1. tetragonal Pd5Ag2Te (I4mm), +2.4% axial strain along [001] at fixed cross-section: optB88-vdW D(E) averaged from about 0.2 eV below to about 0.2 eV above EF 0.492 states/eV per atom
2. Ce2FeGe4 (Amm2): rMS-RPBEl (remark: doubtful) D(E) averaged from about 0.2 eV below to about 0.2 eV above EF 1.152 states/eV per atom, spin polarisation of the electronic states near the Fermi level -28.31 %, largest atomic spin magnetic moment 1.481 μ_B
3. hexagonal Ba2PdNiSb2 (P-6m2): GGA-PBEsol E_f -0.75 eV per atom
4. PdPtSi2 (Pmc21): HSE (remark: without LO-TO splitting) highest-frequency Γ mode without LO–TO splitting 401 cm-1